Computed values

crystal	case	method	remark	binding energy of the occupied level numbered 1 from the HOMO, degenerate sets counted once [eV]	binding energy of the occupied level numbered 2 from the HOMO, degenerate sets counted once [eV]	binding energy of the occupied level numbered 3 from the HOMO, degenerate sets counted once [eV]	binding energy of the occupied level numbered 4 from the HOMO, degenerate sets counted once [eV]	binding energy of the occupied level numbered 5 from the HOMO, degenerate sets counted once [eV]	binding energy of the occupied level numbered 6 from the HOMO, degenerate sets counted once [eV]
gaseous NbF5(PH3)	name: pentafluoro(phosphine)niobium	G0W0@ωB97X-D3(BJ)//ωB97X-D3(BJ)	not checked against measurements	12.0	14.1	14.7	14.8	15.3	15.5
gaseous SiMe(NC4H8)	name: methyl(pyrrolidino)silicon	G0W0@ωB97X-D3(BJ)//ωB97X-D3(BJ)	-	8.1	9.1	11.5	12.2	12.4	13.7